Simulation summary

- bare AlN(10-10) surface, O atom (bonded to N, and to Al of the surface) of intact adsorbed N2O, surface coverage 1.08 nm⁻²: HSE06 ΔSCF on r2SCAN+rVV10 geometries (remark: its lab check passed, but had no case like this) core-level O 1s binding energy (from the vacuum level of the adsorbate-free surface, calibrated to one measured line) 536.44 eV
- cubic yttrium(III) oxide, pair made of a germanium atom occupying an yttrium lattice site and a nitrogen atom occupying an oxygen lattice site, charge-state-specific ground-state geometry: HSE06 (remark: its two charges lie on unlike sites or axes; not checked against measurements) transition level above the valence band top at a hydrostatic volume change of -1.5% (0/-2) 4.302 eV, transition level above the valence band top at a hydrostatic volume change of +1.5% (0/-2) 4.017 eV, transition level above the valence band top at -2% biaxial strain in the (001) plane in the most favourable orientation (0/-2) 4.325 eV, transition level above the valence band top at +2% biaxial strain in the (001) plane in the most favourable orientation (0/-2) 3.931 eV, transition level above the valence band top at -1% strain under uniaxial stress along [110] in the most favourable orientation (0/-2) 4.184 eV, transition level above the valence band top at +1% strain under uniaxial stress along [110] in the most favourable orientation (0/-2) 4.118 eV
- W on Ni's site in amorphous Ni55W45, mean over sites: r2SCAN (remark: not checked against measurements; a learned potential made the glass; only 1 site gave a value; sites were chosen for an easy hop of the host's atom) barrier to hop into a neighbouring Ni vacancy 0.26 eV
- 5-fold site on the GaF3(01-12) surface, reaction GaBr* + F* + SiBr4(g) → GaBr2* + SiFBr3(g) at a top Ga atom (originally bonded to 5 F), lateral cell area of 2.01 nm²: r2SCAN+rVV10 (remark: not checked against measurements; a state may be metastable) reaction energy of the ligand's uptake -0.39 eV